Simulation summary

When diffusion of the pair of substitutional Mg and a vacancy on Al sites along the Σ5 (310)[001] symmetric tilt grain boundary in CsCl-type IrAl is calculated with r²SCAN (remark: not checked against measurements), the segregation energy from the same defect in bulk IrAl (negative if bound) is 0.11 eV.